Computed values

Crystal  Symmetry  Case  Method  Remark  Specific surface energy [J m⁻²]
MnBe3 (111) surface  Pm-3m  film thickness 5.6 Å  r2SCAN  doubtful: it includes the strain energy of another functional's geometry  2.7
TaAlLi4O6 (010) surface  Amm2  film thickness 10.3 Å  vdW-DF-C09  doubtful: it includes the strain energy of another functional's geometry  0.8